{"formula": "intermetallic Mn3Fe2Co", "sg": "Cmm2", "case": "(0 1 0) facet, d_slab = 7.9 Å", "xc": "PBEsol", "remark": "doubtful", "specific surface energy [J/m2]": 2.7}
{"formula": "hafnium iron germanide HfFe4Ge2", "sg": "P42/mnm", "case": "(1 0 0) facet, d_slab = 3.5 Å", "xc": "r2SCAN+rVV10", "remark": "doubtful: it includes the strain energy of another functional's geometry", "specific surface energy [J/m2]": 2.1}
{"formula": "rubidium potassium osmium oxide RbK2OsO4", "sg": "I-4m2", "case": "(1 0 0) facet, d_slab = 6.3 Å", "xc": "LDA+SOC", "remark": "doubtful: it includes the strain energy of another functional's geometry", "specific surface energy [J/m2]": 0.5}
{"formula": "tantalum vanadium carbide Ta2VC2", "sg": "R-3m", "case": "(11-20) facet, d_slab = 6.1 Å", "xc": "r2SCAN", "specific surface energy [J/m2]": 3.6}
{"formula": "intermetallic FePtNi2", "sg": "I-4m2", "case": "(1 0 0) facet, d_slab = 7.3 Å", "xc": "PET-OMat-S (machine-learned potential)", "specific surface energy [J/m2]": 2.3}
{"formula": "intermetallic Ba8Ca", "sg": "I4/mmm", "case": "(1 1 0) facet, d_slab = 9.0 Å", "xc": "r2SCAN+SOC", "remark": "doubtful: it includes the strain energy of another functional's geometry", "specific surface energy [J/m2]": 0.3}
{"formula": "Ti4InGeN2", "sg": "P-6m2", "case": "(11-20) facet, d_slab = 4.5 Å", "xc": "PBEsol", "specific surface energy [J/m2]": 2.1}
{"formula": "intermetallic NiAuSn3", "sg": "P21/c", "case": "(0 0 1) facet, d_slab = 8.4 Å", "xc": "r2SCAN", "specific surface energy [J/m2]": 0.5}